First-principles data

| crystal | symmetry | system | theory | computed electronic band gap [eV] |
|---|---|---|---|---|
| Pt2CuAl6 | P-3m1 | - | LDA | 0.00 |
| ordered Cd0.75Zn0.25S | Pm | (001) plane strained biaxially by +1% | HSE06@PBE | 2.19 |